Simulation summary

formula, space group, system, functional, density of states within about 0.4 eV of the Fermi energy [states/eV per atom]
Pt2AgZn, Pmmm, under +1% of biaxial strain in the (100) plane ({100} on the underlying tetragonal axes), vdW-DF-C09, 0.371
W5Mo2C7, Cm, "neutral C vacancy (site 6 of 7), 42-atom cell", r²SCAN, 0.184